DFT results

We ran HSEsol on Mg7Ga16SnTe16Se16 (C2) and found that its ΔE_f is -0.70 eV/atom.
When zinc-blende BP is calculated with HSE06 hybrid DFT, the net magnetization is 0.00 Bohr magnetons per atom.
We ran r2SCAN meta-GGA on Pd3Se2 (Cmcm) and found that its ρ_calc is 9.20 g/cm³, its E_hull (compound itself excluded from the hull) is 76 meV per atom, its cohesive energy is 3.72 eV/atom and its N(E_F) is 0.54 per eV per atom.
We ran revTPSS on Y15Ag16GaSe32 (P1) and found that its ΔE_f is -1.18 eV/atom.
When Hf3TiSn4O12 (Pm) is calculated with r2SCAN meta-GGA, the ΔE_f is -2.63 eV/atom.
We ran r2SCAN+rVV10 on Zr5CoSb3 (P63/mcm) and found that its ΔE_f is -0.76 eV/atom.
We ran r2SCAN meta-GGA on the (011) face of CsB3O5 (P212121) and found that its E_surf is 0.47 J m-2.
We ran r2SCAN meta-GGA on AuScS2 (R-3m) and found that its B_0 is 71 GPa.
When weberite-type La3TaO7 (Cmcm) is calculated with a fit to the RPA's screening (on r2SCAN's bands), the screening parameter is 1.40 Å⁻¹.
When interstitial Ni in Ag2BeSiS4 (I-4) is calculated with the study of a defect in HSE06 (with r2SCAN's lattice and size correction), the E_C − E_D (HSE06) is 1.74 eV and the HSE06 energy separation between the deepest defect level and the nearest band edge is 1.66 eV.
We ran r2SCAN meta-GGA on the (130) face of Nb3SiN (Cmcm) and found that its E_surf is 1.61 J m-2.
We ran r2SCAN meta-GGA on TaNbC2 (R-3m) and found that its ρ_calc is 11.06 g/cm³, its E_hull (compound itself excluded from the hull) is 18 meV per atom, its cohesive energy is 8.05 eV/atom and its N(E_F) is 0.33 per eV per atom.
When Mg2ZnS3 (Cc) is calculated with G₀W₀@r2SCAN (with r2SCAN's spin-orbit coupling added), the smallest direct bandgap in single-shot GW (G₀W₀) with spin–orbit effects is 4.82 eV and the calculated energy of the minimum direct gap above E_g in G₀W₀ with SO coupling is 0.00 eV.
When the (112) face of LiAl12 (I4/mmm) is calculated with r2SCAN meta-GGA, the E_surf is 0.82 J m-2.
When Er5Si3 (P63/mcm) is calculated with r2SCAN meta-GGA (remark: 4f levels left out), the calculated E_gap is 0.00 eV.
We ran r2SCAN+U on B(i) in La15Ni8O32 (Cm) and found that its single-atom boron binding energy in the host is 4.80 eV, its V(host + one B atom) − V(host) is 24.5 Å^3 and its change in total magnetization of the cell upon insertion of one B atom is 3 μ_B.